| Compound | Space group | Method | IE (semilocal DFT) [eV] | Semilocal EA [eV] |
|---|---|---|---|---|
| KScO2(10-14) | R-3m, No. 166 | r²SCAN+rVV10 | 4.36 | 0.20 |
| K2CuAlAs2(010) | Ibam, No. 72 | r²SCAN+rVV10 | 1.50 | 0.50 |